First-principles data

Compound, Symmetry, System, Functional, Remark, Result
TlZnGaS4(100), "I-4, No. 82", -, r²SCAN+rVV10, -, specific surface energy 0.63 J/m²
antimony in silver at −0.5 GPa and 405 °C, -, -, PBEsol, positive pressure is hydrostatic tension, solute-vacancy binding energy E_b 0.225 eV; exchange barrier 0.515 eV; attempt frequency ν_0 2.10 THz
PrCo2Ge2, "I4/mmm, No. 139", -, r2SCAN, 4f moments left out, max. atomic moment 1.12 Bohr magnetons; volume magnetization μ_0M 0.00 T; modulus of the electron spin polarization P(E_F) 0.0 %; ferromagnetic stabilization energy relative to the lowest competing magnetic order -30 meV per magnetic atom
KNb2Se4, Pmm2, "(010) surface, another cut", r2SCAN, -, specific surface energy 0.53 J/m²
TaO(AsO4), "Pnma, No. 62", -, r2SCAN, -, V/N 15.8 Å³/atom
LiLa2FeO6, C2/m, -, r²SCAN+U, -, theoretical minimum direct band gap 1.88 eV
GaSb with +2% applied strain, -, -, "HSE with spin-orbit coupling, exact exchange interpolated by composition", -, lower of the Γ–X and Γ–L valley separations 0.283 eV
Rh2InGe, "Pmmn, No. 59", -, PBEsol, -, formation energy -0.45 eV atom⁻¹
MgBeTe2, "I-42d, No. 122", -, r²SCAN+rVV10, -, V/N 27.5 Å³/atom
W4TcP5, Cm, (001) surface, PET-MAD, -, MLIP molecular adsorption energy of N2 (MLIP-relaxed structures) -0.99 eV
Th3O4Se2, I4/mmm, -, r²SCAN+rVV10, -, net spin moment 0.00 μB/atom
"4 µm of 3C-SiC, doped to 7e15 cm⁻³", -, -, VASP (PBE), an upper limit, log₁₀ J_tun at breakdown -20 A/cm²